Computed values

Crystal  System  Method  Remark  ΔE_des of the gaseous product [eV]
amorphous SiO₂ with an OH coverage of 4.1 nm⁻²  etch step (*O)2Si(OH)2 + HF(g) → (*O)2SiF(OH) + H2O(g) (HF replacing OH, with a neighbouring group of the surface as the proton's relay), at a site where one Si atom starts bonded to O at 1.60, O at 1.63, O at 1.64, O at 1.64 Å, 1.45 nm² cell  HSE06-D3(BJ)//r2SCAN+rVV10  not checked against measurements; a better way to the gas may need less; one patch of a glass that a learned potential made; one site of one small amorphous model; the surface is metastable, as it has a lower form  0.16